HSE06 on r2SCAN geometries run on reduced-density amorphous InGaZnO4 (ρ = 5.24 g cm⁻³), H atom (of a hydroxyl; nearest O at 0.996 and 1.60 Å; its O has In at 2.02 Å (which has 4 O), In at 2.12 Å (5 O)) at interstitial H (charge +1; as a hydroxyl; nearest metals Zn at 2.4 Å, In at 2.5 Å, In at 2.7 Å, In at 2.7 Å and Zn at 3.6 Å) (remark: such values missed their lab check, which had only other elements; a learned potential made the glass) finished: quadrupole coupling C_Q of ²H = 0.198 MHz, field-gradient asymmetry η = 0.11